Simulation summary

Compound; Symmetry; Case; Method; Result
Pb₃S₂Se; Immm; (1 0 0)-oriented surface, 10.5 Å thick film; HSE06; electron affinity 4.2 eV
ordered Hg₀.₅Zn₀.₅S₀.₇₅Se₀.₂₅; Pm; -; HSE06; "computed widest band gap in the vicinity of the Fermi level 1.273 eV; computed highest occupied to lowest unoccupied eigenvalue gap 1.273 eV"